bare Cu(111), surface Cu atom (bonded to 9 Cu, and to C of the adsorbate; 0.1 Å above the adsorbate-free surface's top heavy atom; one of 2 alike) beside intact adsorbed CoCp(CO)2, coverage 1.14 per nm² by r2SCAN on r2SCAN+rVV10 geometries → ground-state Bader charge of Cu 0.07 e, Bader charge on core-ionised Cu, counting the hole's positive charge 0.55 e, full span of initial-state Cu 2p3/2 XPS shifts within the set of like atoms (highest − lowest) 0.07 eV